model SiOCH: methylated a-SiO2, 2.8 Si-CH3 nm⁻², 1.4 OH nm⁻², reaction O-H* + HBpin → O-B(pin)* + H2 (HBpin = pinacolborane), lateral cell area 1.45 nm², under 10 Pa of gas; transition-state theory on ωB97M-V//r2SCAN+rVV10 (remark: not checked against measurements; one patch of a glass that a learned potential made; the slab may have a lower form); Arrhenius activation energy for desorption of the gaseous product at 250 °C: 0.00 eV; decadic logarithm of the rate constant for release of the gaseous product from the surface in s⁻¹ at 250 °C: 11.8
OH-terminated amorphous HfO2 (6.7 OH nm⁻²), reaction C4H10O3P* + H* → BuPO3H2 at a full inhibitor layer of butylphosphonic acid (bound by BuPO3H2 + OH* → PC4H10O3* + H2O; 3.3 per nm²), 1.19 nm² supercell; transition-state theory on rev-vdW-DF2//r2SCAN+rVV10 (remark: r2SCAN+rVV10 missed its lab check on layers' densities and losses; one patch of a glass that a learned potential made; other bonds change too; with estimated vibrations); Arrhenius activation energy for desorption of the gaseous product at 250 °C: 2.76 eV; decadic logarithm of the rate constant for release of the gaseous product from the surface in s⁻¹ at 250 °C: -5.6
a-Si3N4 with an areal density of 4.3 per nm² for NH2 and 4.3 per nm² for NH, reaction C6H4N3* + H* → benzotriazole at a full inhibitor layer of benzotriazole (bound by benzotriazole + NH2* → C6H4N3* + NH3; 3.4 per nm²), 1.16 nm² supercell; transition-state theory on r2SCAN+rVV10 (remark: this method missed its lab check on layers' densities and losses; its edge-sharing tetrahedra may be unusually reactive; one patch of a glass that a learned potential made; the slab has a lower form); Arrhenius activation energy for desorption of the gaseous product at 250 °C: 0.38 eV; log10(A_des / s⁻¹) for the gaseous product at 250 °C: 16.1; decadic logarithm of the rate constant for release of the gaseous product from the surface in s⁻¹ at 250 °C: 12.4
OH-terminated amorphous Al2O3 (7.2 OH nm⁻²), reaction O-H* + Ru(EtCp)2 → O-Ru(EtCp)* + EtCpH (Ru(EtCp)2 = bis(ethylcyclopentadienyl)ruthenium), lateral cell area 1.11 nm², under 10 Pa of gas; transition-state theory on optB88-vdW//r2SCAN+rVV10 (remark: not checked against measurements; one patch of a glass that a learned potential made; the slab has a lower form); Arrhenius activation energy for desorption of the gaseous product at 250 °C: 1.10 eV; decadic logarithm of the rate constant for release of the gaseous product from the surface in s⁻¹ at 250 °C: 9.6